Computed values

Q: What does r2SCAN+rVV10 shifted to the HSE06 gap give for SbNH3F6 (C2/c)?
A: The refractive index at long wavelengths is 1.46, the electronic permittivity is 2.14, the refractive index at 589 nm is 1.47, the birefringence at long wavelengths is 0.005, the birefringence at 589 nm is 0.006 and the Abbe number is 89.

Q: What does r2SCAN+rVV10 shifted to the HSE06 gap give for Pb4Te3I2 (C2/m)?
A: The refractive index at long wavelengths is 3.58, the electronic permittivity is 12.8, the refractive index at 589 nm is 5.17, the birefringence at long wavelengths is 0.422, the birefringence at 589 nm is 1.498 and the onset of direct absorption at 1 per μm is 1.66 eV.

Q: What does r2SCAN+rVV10 shifted to the HSE06 gap give for TlPHSe3 (C2/m)?
A: The refractive index at long wavelengths is 2.71, the electronic permittivity is 7.37, the refractive index at 589 nm is 3.02, the birefringence at long wavelengths is 0.239, the birefringence at 589 nm is 0.310 and the onset of direct absorption at 1 per μm is 2.26 eV.

Task: estimate the r2SCAN shifted to the HSE06 gap result for LaSnF7 (P2_1/c).
Answer: refractive index at long wavelengths 1.46, electronic permittivity 2.13, refractive index at 589 nm 1.47, birefringence at long wavelengths 0.012, birefringence at 589 nm 0.012 and Abbe number 83

Q: What does r2SCAN+U shifted to the HSE06 gap give for CsNiP3O9 (R3)?
A: The refractive index at long wavelengths is 1.54, the electronic permittivity is 2.39, the refractive index at 589 nm is 1.56, the birefringence at long wavelengths is 0.019, the birefringence at 589 nm is 0.021 and the Abbe number is 73.

Q: What does r2SCAN+rVV10 shifted to the HSE06 gap give for C14H11N3O5 (P-1)?
A: The refractive index at long wavelengths is 1.86, the electronic permittivity is 3.47, the refractive index at 589 nm is 2.01, the birefringence at long wavelengths is 0.444, the birefringence at 589 nm is 0.652 and the Abbe number is 5.1.

Task: estimate the r2SCAN shifted to the HSE06 gap+SOC result for Li3LuI6 (C2).
Answer: refractive index at long wavelengths 2.04, electronic permittivity 4.15, refractive index at 589 nm 2.10, birefringence at long wavelengths 0.014, birefringence at 589 nm 0.017 and Abbe number 21

Task: estimate the r2SCAN shifted to the HSE06 gap result for Rb3TlF6 (I4/mmm).
Answer: refractive index at long wavelengths 1.44, electronic permittivity 2.07, refractive index at 589 nm 1.45, birefringence at long wavelengths 0.006, birefringence at 589 nm 0.008 and Abbe number 55

Q: What does r2SCAN shifted to the HSE06 gap give for Fr3LaSb2O6 (P-3m1)?
A: The refractive index at long wavelengths is 1.91, the electronic permittivity is 3.65, the refractive index at 589 nm is 1.97, the birefringence at long wavelengths is 0.067, the birefringence at 589 nm is 0.081 and the Abbe number is 22.

Q: What does r2SCAN+U shifted to the HSE06 gap give for Ba2BiCoO6 (I4/mmm)?
A: The refractive index at long wavelengths is 2.52, the electronic permittivity is 6.35, the refractive index at 589 nm is 3.05, the birefringence at long wavelengths is 0.085, the birefringence at 589 nm is 0.494 and the onset of direct absorption at 1 per μm is 1.53 eV.

Q: What does r2SCAN shifted to the HSE06 gap give for LiAgS (Fddd)?
A: The refractive index at long wavelengths is 2.34, the electronic permittivity is 5.50, the refractive index at 589 nm is 2.50, the birefringence at long wavelengths is 0.049, the birefringence at 589 nm is 0.089 and the onset of direct absorption at 1 per μm is 2.77 eV.

Task: estimate the r2SCAN shifted to the HSE06 gap result for Ba3Y2UO9 (P-3m1).
Answer: refractive index at long wavelengths 1.96, electronic permittivity 3.84, refractive index at 589 nm 2.00, birefringence at long wavelengths 0.011, birefringence at 589 nm 0.013 and Abbe number 35

Q: What does r2SCAN shifted to the HSE06 gap give for Tl2AgAlF6 (Fm-3m)?
A: The refractive index at long wavelengths is 1.73, the electronic permittivity is 3.00, the refractive index at 589 nm is 1.76, the Abbe number is 42, the onset of direct absorption at 1 per μm is 5.40 eV and the calculated onset above band gap is 0.48 eV.

Task: estimate the r2SCAN shifted to the HSE06 gap result for Sr4GeN4 (P2_1/c).
Answer: refractive index at long wavelengths 2.36, electronic permittivity 5.56, refractive index at 589 nm 2.67, birefringence at long wavelengths 0.111, birefringence at 589 nm 0.151 and onset of direct absorption at 1 per μm 2.03 eV

Q: What does r2SCAN shifted to the HSE06 gap give for K3PtO2 (Pnnm)?
A: The refractive index at long wavelengths is 1.89, the electronic permittivity is 3.57, the refractive index at 589 nm is 1.99, the birefringence at long wavelengths is 0.067, the birefringence at 589 nm is 0.104 and the onset of direct absorption at 1 per μm is 2.04 eV.

Q: What does r2SCAN shifted to the HSE06 gap give for LaMgGeF (P4/nmm)?
A: The refractive index at long wavelengths is 3.86, the electronic permittivity is 14.9, the refractive index at 589 nm is 3.68, the birefringence at long wavelengths is 0.546, the birefringence at 589 nm is 2.045 and the onset of direct absorption at 1 per μm is 0.58 eV.

Q: What does r2SCAN+rVV10 shifted to the HSE06 gap give for Ra2CuO2Br (R-3m)?
A: The refractive index at long wavelengths is 1.86, the electronic permittivity is 3.45, the refractive index at 589 nm is 1.91, the birefringence at long wavelengths is 0.046, the birefringence at 589 nm is 0.061 and the Abbe number is 23.

Q: What does r2SCAN+rVV10 shifted to the HSE06 gap give for ErSc2In3Se6 (C2/m)?
A: The refractive index at long wavelengths is 3.12, the electronic permittivity is 9.72, the refractive index at 589 nm is 3.80, the birefringence at long wavelengths is 0.262, the birefringence at 589 nm is 0.575 and the onset of direct absorption at 1 per μm is 1.75 eV.

Task: estimate the r2SCAN+rVV10 shifted to the HSE06 gap result for C8H20AlN3 (P-1).
Answer: refractive index at long wavelengths 1.62, electronic permittivity 2.61, refractive index at 589 nm 1.63, birefringence at long wavelengths 0.010, birefringence at 589 nm 0.012 and Abbe number 55

Q: What does r2SCAN+rVV10 shifted to the HSE06 gap give for Ba2U(SH)S4 (Cmc21)?
A: The refractive index at long wavelengths is 2.28, the electronic permittivity is 5.20, the refractive index at 589 nm is 2.41, the birefringence at long wavelengths is 0.195, the birefringence at 589 nm is 0.247 and the onset of direct absorption at 1 per μm is 2.75 eV.

Task: estimate the r2SCAN+rVV10 shifted to the HSE06 gap result for C14H14Br2N6O (P-1).
Answer: refractive index at long wavelengths 1.81, electronic permittivity 3.26, refractive index at 589 nm 1.86, birefringence at long wavelengths 0.474, birefringence at 589 nm 0.544 and Abbe number 18

Task: estimate the r2SCAN shifted to the HSE06 gap result for BiCuMo2O8 (P1).
Answer: refractive index at long wavelengths 2.63, electronic permittivity 6.93, refractive index at 589 nm 3.36, birefringence at long wavelengths 0.531, birefringence at 589 nm 1.210 and onset of direct absorption at 1 per μm 2.05 eV

Task: estimate the r2SCAN shifted to the HSE06 gap result for Sr2AgF6 (Cmce).
Answer: refractive index at long wavelengths 1.54, electronic permittivity 2.38, refractive index at 589 nm 1.56, birefringence at long wavelengths 0.043, birefringence at 589 nm 0.050 and Abbe number 40

Task: estimate the r2SCAN shifted to the HSE06 gap+SOC result for Bi6ZnO7(PO4)2 (C2).
Answer: refractive index at long wavelengths 2.16, electronic permittivity 4.66, refractive index at 589 nm 2.23, birefringence at long wavelengths 0.062, birefringence at 589 nm 0.070 and Abbe number 21

Task: estimate the r2SCAN shifted to the HSE06 gap result for CrGeON (Pmc21).
Answer: refractive index at long wavelengths 2.83, electronic permittivity 8.03, refractive index at 589 nm 2.82, birefringence at long wavelengths 0.980, birefringence at 589 nm 0.958 and onset of direct absorption at 1 per μm 1.73 eV

Task: estimate the r2SCAN shifted to the HSE06 gap result for NpB12H12 (P1).
Answer: refractive index at long wavelengths 2.03, electronic permittivity 4.12, refractive index at 589 nm 2.13, birefringence at long wavelengths 0.048, birefringence at 589 nm 0.185 and onset of direct absorption at 1 per μm 1.72 eV

Task: estimate the r2SCAN+rVV10 shifted to the HSE06 gap result for LaAgTeS (R-3m).
Answer: refractive index at long wavelengths 2.78, electronic permittivity 7.72, refractive index at 589 nm 3.10, birefringence at long wavelengths 0.004, birefringence at 589 nm 0.008 and onset of direct absorption at 1 per μm 2.62 eV

Q: What does r2SCAN+rVV10 shifted to the HSE06 gap give for RbYCuCl5 (C2/c)?
A: The refractive index at long wavelengths is 1.73, the electronic permittivity is 2.99, the refractive index at 589 nm is 1.76, the birefringence at long wavelengths is 0.043, the birefringence at 589 nm is 0.054 and the Abbe number is 28.

Task: estimate the r2SCAN+rVV10 shifted to the HSE06 gap result for UHSI (R3m).
Answer: refractive index at long wavelengths 2.47, electronic permittivity 6.08, refractive index at 589 nm 2.67, birefringence at long wavelengths 0.249, birefringence at 589 nm 0.412 and onset of direct absorption at 1 per μm 2.67 eV

Task: estimate the r2SCAN shifted to the HSE06 gap result for NaNi2S3 (P-3m1).
Answer: refractive index at long wavelengths 3.40, electronic permittivity 11.6, refractive index at 589 nm 3.82, birefringence at long wavelengths 1.186, birefringence at 589 nm 0.661 and onset of direct absorption at 1 per μm 1.21 eV

Task: estimate the r2SCAN+rVV10 shifted to the HSE06 gap result for Cs3P2Cl9 (P-3m1).
Answer: refractive index at long wavelengths 2.06, electronic permittivity 4.23, refractive index at 589 nm 2.21, birefringence at long wavelengths 0.011, birefringence at 589 nm 0.026 and Abbe number 7.2

Task: estimate the r2SCAN+rVV10 shifted to the HSE06 gap result for YAt2Br (C2/m).
Answer: refractive index at long wavelengths 2.11, electronic permittivity 4.44, refractive index at 589 nm 2.21, birefringence at long wavelengths 0.098, birefringence at 589 nm 0.127 and Abbe number 14